Calculated properties

| Compound | Symmetry | Case | Functional | Remark | Result |
|---|---|---|---|---|---|
| Ru-Ir-Co compound RuIrCo3 | - | film with its surfaces parallel to the (010) planes, around 7 Å in thickness, indices relative to the ordered structure's axes | optPBE-vdW | - | density of electronic states g(E) within roughly 0.2 eV on either side of the Fermi level 1.586 states/eV per atom; spin polarization around the Fermi energy -18.26 %; maximum atom-resolved spin moment 1.390 μ_B |
| SnPS3 | R-3 | atomically thin sheet, number of layers: 3 | HSEsol | - | computed lowest direct band-gap energy E_dir 2.453 eV |
| HfAuN (hafnium gold nitride) | R-3m | (10-11) slab, 12.1 Å thick layer | HISS | doubtful: the cells may differ in a second way, such as a distortion that only some of them made, so their differences needn't come from the stated change | ionisation energy 4.9 eV |
| CaMgSbI | - | Bi atom occupying a Ca lattice site (BiCa) in a sheet, 1 out of 8 | DFT-HSE06 | - | computed largest spacing between adjacent energy levels near the Fermi level 1.292 eV; computed energy gap between occupied and unoccupied states 0.000 eV |
| Mg6Bi2N (magnesium bismuth nitride) | Fm-3m | (111) slab, 20.8 Å thick layer | DFT-HSE06 | - | work function Φ 3.5 eV |
| CoNi2InSb (cobalt nickel indium antimonide) | P-6m2 | - | optB88-vdW | without LO-TO splitting | ω_max(Γ) 290 1/cm |
| L21 ZrFe2Si | - | neutral Fe-on-Si antisite (FeSi), supercell size: 32 atoms, reference: pure elements | OFR2 | doubtful: it includes the strain energy of another functional's geometry | ΔEf 2.5 eV |
| Sc-Ti-In compound Sc4TiIn5 | P4/mmm | (101) slab, 9.3 Å thick layer | DFT-r2SCAN | doubtful | computed bandgap 0.0 eV |